Formula & Case & Method & Isotropic ¹⁷O hyperfine coupling a [MHz] & Axial ¹⁷O hyperfine coupling b (A∥ = a + 2b) [MHz] & Quadrupole coupling eQVzz/h of ¹⁷O [MHz] & Field-gradient asymmetry η & Net spin on the atom (in its Voronoi cell) [electrons] & Net p spin on the atom (in its PAW sphere) [electrons] \\
\hline
zinc oxide & Cu–Mg complex (Cu$_{Zn}$–Mg$_{Zn}$), charge 0, spin 1/2, about C1 symmetry, nucleus: O with 4 Zn at 1.97 to 1.98 Å, 4.94 Å from the atom with the most spin & HSE06 & -1.29 & -0.56 & -0.24 & 0.52 & 0.003 & 0.002 \\